{"formula": "Ir6Pt", "sg": "#166", "xc": "PET-MAD-S 1.6 (machine-learned potential)", "B0 [GPa]": 270}